DFT results

* MgHgSe2 (Cm): GGA-PBEsol volume 27.5 Å³/atom